First-principles data

PBEsol+U+V (each end's U and V by linear response) predicts that LiFe(SO4)F (P-1) (element: Li) has a PBEsol+U+V mean deinsertion voltage from the starting composition to the Li-free host of 4.29 V. PBEsol+U+V (each end's U and V by linear response) predicts that LiFePO4 (Pnma) has a PBEsol+U+V mean deinsertion voltage from the starting composition to the Li-free host of 3.38 V.